First-principles data

| Compound | Symmetry | Case | Method | Remark | Result |
|---|---|---|---|---|---|
| SiH₃SiH₂ adsorbed on the CH₃O-precovered Si-terminated NbSi₂(101̄2) surface (7.8 CH₃O/nm²) | - | 1.53 nm² cell | rev-vdW-DF2 | this method missed its lab check on clean surfaces; the surface itself rearranges; an adsorbed state may be short-lived | formation energy relative to SiH₄(g) and H₂(g) 0.67 eV |
| reaction Ru(dmbd)(CO)3* → Ru(dmbd)(CO)2* + CO* on Ru(10-15) precovered with 5.9 CO per nm² | - | 1.69 nm² cell, dmbd: 2,3-dimethylbutadiene | harmonic transition-state theory on r²SCAN+rVV10//rev-vdW-DF2 | the same calculation in rev-vdW-DF2 missed its lab check on clean surfaces' barriers; any barrier to entering the layer is left out; no saddle, and the path may rise further; may be too fast, as any rise to the separated fragments isn't counted | log10(reaction probability per collision from the gas) at 300 °C, site blocking by the layer ignored 0.0 |
| HfZrO4 | Pc | N on O's site next to W on Hf's site, polar orthorhombic phase, Hf and Zr in alternate (001) planes, charge -1, spin 1, on the O site with 2 Hf and 2 Zr at a mean 2.19 Å, about C1 symmetry, nucleus: Zr with 7 O at 2.04 to 2.25 Å, 3.44 Å from the atom with the most spin | PBEsol on HSE06 geometries | hardly checked against measurements for such a metal; the isotropic part lacks core polarization | Zr-91 spin-dipolar hyperfine constant A_dip (A∥ = A_iso + 2A_dip) -0.23 MHz |
| Si–Ge bond cleavage in SiH₃-GeH₃ (a cluster model of SiGe) by HF together with H₃O⁺ in aqueous solution | - | 3 further explicit waters, etchant at 1 mol/L, its parts already together, direct path with no adduct | r²SCAN-D4/SMD//B3LYP-D4 | this method missed its lab check; the change with temperature is unreliable; ωB97M-V's barriers for Ge and SiGe are far above those from measured etch rates | decadic logarithm of the Eyring–Polanyi rate per bond in s⁻¹ at 80 °C with the pre-formed etchant complex at 1 mol dm⁻³ -5.9 |
| RuTi | Pm-3m | Ca migration by the vacancy mechanism, on Ti's site, paired with a vacancy of Ti, rich limits set by the pure elements or spontaneous vacancies, ignoring other compounds | optB86b-vdW on r²SCAN geometries | the same calculation in r2SCAN missed its lab check; may not be converged with the cell's size; an upper bound; diffusion in real samples may be far faster | Ea for diffusion, equilibrium cv, Ru-rich 4.54 eV; Ea for diffusion, equilibrium cv, Ti-rich 6.07 eV |
| monoclinic ZrO2 | P21/c | C on O's site next to Hf on Zr's site, charge +3, spin 1/2, on the O site with 3 Zr at a mean 2.09 Å, about C1 symmetry, nucleus: Zr with 7 O at 2.09 to 2.23 Å, 2.92 Å from the atom with the most spin | r²SCAN on HSE06 geometries | - | quadrupolar coupling constant of ⁹¹Zr 25.9 MHz; site spin magnetisation (Voronoi-cell integration) 0.010 electrons |
| one Cl atom on free-standing monolayer 1H-WS2 with two S vacancies, one in each face and as close as they can be | - | - | transition-state theory on HSE06-D3(BJ) on r²SCAN+rVV10 geometries | not checked against measurements; bonds of the sheet break open; the atom probably desorbs more easily than it passes; rough, by a factor of ten or more; no tunnelling | decadic logarithm of the rate coefficient in s⁻¹ for surmounting the through-sheet barrier from the landing site at 25 °C -51.5; decadic logarithm of the rate coefficient in s⁻¹ for surmounting the through-sheet barrier from the landing site at 400 °C -15.8 |
| γ-indium monoselenide | - | interstitial Ni (Niᵢ) | HSE06 | a lower state may be missing; a further charge may be stable; this method missed its lab check | most positive stable charge state 1 e; minimum stable charge state 0.00 e |